compound & symmetry & case & functional & result \\
\hline
Sc$_{5}$Sb$_{4}$Te & Immm & - & r²SCAN+rVV10 & crystallographic density D$_{x}$ 5.55 g/cm3; formation energy ΔE$_{cp}$ relative to the most competing phases 5 meV per atom; E$_{coh}$ 4.67 eV/atom; N(E$_{F}$) 0.25 per eV per atom \\
Cu$_{2}$NiSiO$_{5}$ & C2/m & - & r²SCAN+U, with HSE06's ε∞ & top of the phonon spectrum at Γ with the LO–TO correction applied 1017 1/cm \\
lanthanum orthoarsenate & I4$_{1}$/amd & - & r²SCAN+rVV10 & bulk modulus K 123 GPa \\
Er$_{3}$Ni$_{2}$Ga$_{4}$ & P$\bar{6}$ & - & r2SCAN meta-GGA & clean-limit λ$_{L}$ (r2SCAN, SOC-corrected where applicable) 63 nm; clean-limit coherence length (r2SCAN, with any SOC correction) 2192 nm; λ⟨ω²⟩ (r2SCAN, with any SOC correction) 85 meV²; ω$_{log}$ 11.4 meV \\
GeAs2O5 & Pnma & - & HSE06 hybrid DFT & calculated E$_{gap}$ 2.86 eV \\
Li$_{3}$VSe$_{4}$ & P$\bar{4}$3m & - & r²SCAN+rVV10 & largest eigenvalue of κ$_{lat}$ (r2SCAN, phonon BTE, T = 300 K) 1.00 W/mK \\
molysite (FeCl3) & R-3 & - & r²SCAN+U+rVV10 & shear modulus 12 GPa; E 30 GPa \\
Sc$_{5}$N$_{4}$ & R$\bar{3}$m & - & phonons alone in r²SCAN, at 300 K & electron mean free path λ at 300 K (r2SCAN, with any SOC correction) 10.3 nm; ρ$_{ph}$(300 K) from r2SCAN with any SOC correction 36.97 μΩ-cm \\
KScGe$_{2}$O$_{6}$ & C2/c & - & DD-r²SCANH with spin-orbit coupling & calculated E$_{gap}$ 7.28 eV \\
In$_{5}$SnSb$_{3}$Te & P1 & (203) surface plane & r²SCAN+rVV10 & surface energy 0.53 J/m² \\
AgGaTeSe & I212121 & - & a fit to the RPA's screening (on r²SCAN's bands) & screening wave vector 1.18 Å⁻¹ \\
MgZnGa$_{2}$ & Pnma & (100) surface plane & r2SCAN meta-GGA & workfunction 3.67 eV \\
calcium metagermanate garnet & - & - & r2SCAN meta-GGA & mean free path above which phonons carry half of the heat at 300 K (Boltzmann transport, r²SCAN) 49.3 nm; r2SCAN-BTE orientationally averaged lattice thermal conductivity at 300 K in the isotopically pure limit 4.80 W/mK; 4ph scattering rate Γ$_{4ph}$ normalised by the total rate for heat-carrying modes at 300 K (BTE with r2SCAN force constants) 4.1 % \\
La$_{5}$Pd$_{2}$Al$_{3}$ & Cmcm & - & r2SCAN meta-GGA & ΔH$_{f}$ -0.59 eV/atom \\
LaNi$_{3}$Ge$_{2}$ & P6$_{3}$/mmc & - & r2SCAN meta-GGA & magnetic moment 0.00 μB per atom \\
SrCuSn2 & Cmcm & - & r2SCAN meta-GGA & calculated E$_{gap}$ 0.00 eV \\